DFT results

compound  symmetry  case  method  remark  result
Al  Fm-3m  F-F pair (F off-centre on a vacant Al site), 108-site supercell, 2.27 Å apart, on lattice sites 3.99 Å apart, sharing 2 host neighbours, each F beside 3 Al  RPBE on rescaled r2SCAN geometries  the same calculation in r2SCAN missed its lab check on indium's pairs in Cu and Ag; may include binding to the vacancy beside F; the interaction reaches far, so further shells and periodic images may matter  pair binding energy (positive when binding is favorable) 0.344 eV
one Si atom on free-standing graphene with a six-atom hole (one ring) whose 6 rim atoms each carry one F  -  -  RPBE-D3(0) on r2SCAN+rVV10 geometries  barely checked against measurements; a lower state that displaces an atom of the sheet isn't counted  atomic binding energy at the strongest binding site (free-atom reference, exothermic positive) 1.25 eV; change in adsorption energy from the pristine sheet to the deepest site, negative if more strongly bound -0.82 eV
NiSi  Pnma  Al-Al pair (Al on Si's site), MnP type structure, 96-site supercell, 3.28 Å apart, on lattice sites 3.33 Å apart, sharing 2 host neighbours  DFT (r2SCAN)  not checked against measurements  pair binding energy (positive when binding is favorable) -0.013 eV
single lead adatom on suspended monolayer MoSe2 (1H polytype) without defects  -  -  RPBE on r2SCAN+rVV10 geometries  the same calculation in r2SCAN+rVV10 missed its lab check  E_sheet + E_free atom − E_sheet+atom at the most stable site 0.55 eV; penetration transition-state energy vs. free atom 5.32 eV
one C atom on free-standing monolayer 1H-WSe2 with one Se vacancy in the upper face  -  -  rev-vdW-DF2 on r2SCAN+rVV10 geometries  barely checked against measurements  atomic binding energy at the strongest binding site (free-atom reference, exothermic positive) 7.60 eV
Mo  Im-3m  pair of substitutional tungsten (replacing molybdenum) and interstitial nitrogen atoms, 2.17 Å pair in a 108-site cell, 4 host atoms common to both first shells, N–Mo coordination number 5  RPBE on rescaled r2SCAN geometries  not checked against measurements  pair binding energy (positive when binding is favorable) -0.096 eV
Cu  Fm-3m  substitutional Mn-P pair (both on Cu sites), separated by 4.41 Å, their lattice sites by 4.37 Å, 2 host atoms adjacent to both, 108-site supercell  RPBE on rescaled r2SCAN geometries  the same calculation in r2SCAN missed its lab check on indium's pairs in Cu and Ag  pair binding energy (positive when binding is favorable) 0.017 eV
Ru  P63/mmc  pair of substitutional tungsten (replacing ruthenium) and interstitial oxygen atoms, 2.81 Å pair in a 96-site cell, 3 host atoms common to both first shells, O–Ru coordination number 4  RPBE on rescaled r2SCAN geometries  not checked against measurements; the interaction reaches far, so further shells and periodic images may matter  pair binding energy (positive when binding is favorable) -0.092 eV
single Ga atom on free-standing ML h-BN with an N-rich 5-7 tilt grain boundary (N-N bonds, misorientation 21.8°)  -  -  rev-vdW-DF2 on r2SCAN+rVV10 geometries  the same calculation in r2SCAN+rVV10 missed its lab check  E_sheet + E_free atom − E_sheet+atom at the most stable site 0.62 eV; penetration transition-state energy vs. free atom 1.95 eV; relative energy of the deepest site (zero: adatom on pristine sheet) -0.31 eV; transition-state energy for passing through the sheet, relative to an adatom on the pristine sheet 2.26 eV
single Ga atom on free-standing ML 1H-WS2 with an in-plane S divacancy, both vacancies in the top face at adjacent sites  -  -  r2SCAN+rVV10  this method missed its lab check  E_sheet + E_free atom − E_sheet+atom at the most stable site 2.33 eV; penetration transition-state energy vs. free atom 1.55 eV; most favorable site energy measured from bulk gallium 0.70 eV; ETS for penetration vs. bulk Ga 4.58 eV; relative energy of the deepest site (zero: adatom on pristine sheet) -1.36 eV; transition-state energy for passing through the sheet, relative to an adatom on the pristine sheet 2.51 eV
one Ta atom on free-standing pristine monolayer 1H-MoS2, at 4% biaxial tension  -  -  RPBE on r2SCAN+rVV10 geometries  the same calculation in r2SCAN+rVV10 missed its lab check  E_sheet + E_free atom − E_sheet+atom at the most stable site 4.43 eV
one Ca atom on free-standing monolayer 1H-MoSe2 with O in place of one Se of the upper face  -  -  r2SCAN+rVV10  this method missed its lab check  E_sheet + E_free atom − E_sheet+atom at the most stable site 2.61 eV; penetration transition-state energy vs. free atom 1.64 eV; most favorable site energy measured from bulk calcium -0.37 eV; ETS for penetration vs. bulk Ca 3.87 eV; relative energy of the deepest site (zero: adatom on pristine sheet) -1.18 eV; transition-state energy for passing through the sheet, relative to an adatom on the pristine sheet 3.06 eV